Calculated properties

When AsNaS2 (R-3m) is calculated with mBEEF (remark: doubtful), the hole effective mass (harmonic mean over directions) is 0.953 m_0. We ran MGGAC on LiScAuGa (F-43m) and found that its hole effective mass (harmonic mean over directions) is 0.334 m_0. We ran r2SCAN+rVV10 on CsTl2BiF6 (R3) and found that its hole effective mass (harmonic mean over directions) is 2.239 m_0. When BaBr6Ca2 (P-31m) is calculated with DFT-PBEsol (remark: doubtful), the hole effective mass (harmonic mean over directions) is 1.588 m_0. When AlMgRhTi (F-43m) is calculated with DFT-PBEsol, the hole effective mass (harmonic mean over directions) is 1.039 m_0, the arithmetic mean of the Voigt and Reuss shear moduli is 64.65 GPa, the polycrystalline Young's modulus (Hill) is 168.1 GPa, the C11 is 182.1 GPa and the C12 is 118.9 GPa. We ran r2SCAN+D4 on AgCd2GaO4 (Pmn21) (remark: doubtful) and found that its hole effective mass (harmonic mean over directions) is 3.248 m_0. We ran DFT-PBEsol on CdKRbS2 (I-4m2) and found that its hole effective mass (harmonic mean over directions) is 1.478 m_0. When CaMg3Te4 (Pm-3m) is calculated with TM, the hole effective mass (harmonic mean over directions) is 0.298 m_0 and the alloy formation enthalpy from the Fm-3m parent compounds CaTe and MgTe is 47.78 meV/atom. When Br4ClI3 (Imm2) is calculated with DFT (LDA) (remark: doubtful), the hole effective mass (harmonic mean over directions) is 1.461 m_0. When Br4Cl2Na2Te (I4/m) is calculated with rMGGAC, the hole effective mass (harmonic mean over directions) is 1.406 m_0. We ran hybrid DFT (HSE06) on Cd2PbSe2Te2Zn (Cm) and found that its hole effective mass (harmonic mean over directions) is 0.490 m_0 and its alloy formation enthalpy from the Cm parent compounds PbCd3Se2Te2 and PbZn3Se2Te2 is -6.640 meV/atom. We ran DFT-PBEsol on AuFK2 (R-3m) and found that its hole effective mass (harmonic mean over directions) is 1.597 m_0, its arithmetic mean of the Voigt and Reuss shear moduli is 8.85 GPa, its polycrystalline Young's modulus (Hill) is 23.19 GPa, its C11 is 26.75 GPa and its C12 is 12.76 GPa.